First-principles data

PBEsol on HSE06 geometries predicts that the F_O–Ge_Zr center in monoclinic zirconium dioxide (charge 0, spin 1/2, on the O site with 3 Zr at a mean 2.09 Å, about C1 symmetry, nucleus: Zr with 7 O at 2.06 to 2.28 Å, 3.74 Å from the atom with the most spin) (remark: this charge is never the stable one; the isotropic part lacks core polarization) has a Zr-91 spin-dipolar hyperfine constant A_dip (A∥ = A_iso + 2A_dip) of -0.76 MHz. HSE06 gives the C_O–Zr_Hf center in m-hafnia (charge +3, spin 1/2, on the O site with 3 Hf at a mean 2.08 Å, about C1 symmetry, nucleus: Zr with 6 O at 2.01 to 2.22 Å and 1 C at 2.63 Å, part of the defect, 2.63 Å from the atom with the most spin) (remark: the isotropic part lacks core polarization) a Zr-91 spin-dipolar hyperfine constant A_dip (A∥ = A_iso + 2A_dip) of -0.80 MHz. r²SCAN on HSE06 geometries predicts that Ga on Hf's site next to N on O's site in HfZrO4 (Pc) (polar orthorhombic phase, Hf and Zr in alternate (001) planes, charge +3, spin 1/2, on the O site with 1 Hf and 2 Zr at a mean 2.11 Å, about C1 symmetry, nucleus: Zr with 7 O at 2.03 to 2.36 Å, 3.31 Å from the atom with the most spin) (remark: the isotropic part lacks core polarization; in a test radical the isotropic part was over 25% off the all-electron value) has a Zr-91 spin-dipolar hyperfine constant A_dip (A∥ = A_iso + 2A_dip) of -1.99 MHz.